Calculated properties

At the HSE06 hybrid DFT level, ordered Rb0.5Li0.5Br (space group Immm) shows a calculated lowest direct bandgap of 5.396 eV.
At the HISS level, the (100) surface of SnGeSSe (space group Pmmn) (8.0 Å film) shows a calculated lowest direct bandgap of 1.483 eV.
According to HISS, a (010)-oriented surface of ordered NaCl0.8Br0.2 (space group C2/m) (thickness t = 6.0 Å) has a calculated lowest direct bandgap of 5.564 eV.
According to r2SCAN meta-GGA, the (010) surface of CdZnS2 (space group Cm) (7.9 Å film) has a calculated lowest direct bandgap of 2.429 eV.